Simulation summary

ordered Hf0.5Zr0.5O2 (Pc) by revTPSS (remark: doubtful: it includes the strain energy of another functional's geometry) → formation energy referenced to the Pca21 phases of HfO2 and ZrO2 0.447 meV per atom